1. strontium gold telluride Sr2AuTe (No. 166): G0W0@r²SCAN inelastic lifetime τ of 2 eV electrons in the G0W0 approximation 1.9 fs, inelastic mean free path of electrons at 2 eV from one-shot GW 0.8 nm, inelastic mean free path of electrons at 5 eV from one-shot GW 0.7 nm
2. Cu2BN (P-3m1), start: r²SCAN: G0W0@r²SCAN inelastic lifetime τ of 2 eV electrons in the G0W0 approximation 10.7 fs, inelastic mean free path of electrons at 2 eV from one-shot GW 10.0 nm, τ_h at 2 eV (G₀W₀) 19.3 fs, inelastic scattering length of holes at 2 eV in the G0W0 approximation 2.6 nm, inelastic mean free path of electrons at 5 eV from one-shot GW 2.7 nm
3. intermetallic Ag4Sn (No. 11): G0W0@r²SCAN inelastic lifetime τ of 2 eV electrons in the G0W0 approximation 18.0 fs, inelastic mean free path of electrons at 2 eV from one-shot GW 12.0 nm, inelastic mean free path of electrons at 5 eV from one-shot GW 3.2 nm, τ_h at 2 eV (G₀W₀) 11.4 fs, inelastic scattering length of holes at 2 eV in the G0W0 approximation 10.0 nm
4. intermetallic Zn2GaAl (No. 123): G0W0@r²SCAN inelastic lifetime τ of 2 eV electrons in the G0W0 approximation 14.8 fs, inelastic mean free path of electrons at 2 eV from one-shot GW 24.6 nm, inelastic mean free path of electrons at 5 eV from one-shot GW 4.9 nm, τ_h at 2 eV (G₀W₀) 13.6 fs, inelastic scattering length of holes at 2 eV in the G0W0 approximation 19.0 nm